Q: What does hybrid DFT (HSE06) give for P21/c Hf₀.₅Zr₀.₅O₂ co-doped with 3.12% Al on the cation sublattice and 1.56% F on the anion sublattice (cell and ions relaxed to zero stress, single Zr₁₆Hf₁₅AlO₆₃F SQS cell) (remark: not checked against measurements)?
A: The calculated energy gap (counting any defect levels) is 5.46 eV.

Q: What does HSE06 on r2SCAN+rVV10 geometries give for wurtzite AlN doped with 16.7% B on the cation sites (film orientation (0001), 0% biaxial strain, single quasi-random Al₄₀B₈N₄₈ supercell, lowest unconstrained path located for switching 48 formula units)?
A: The calculated energy gap (at the transition state) is 5.39 eV.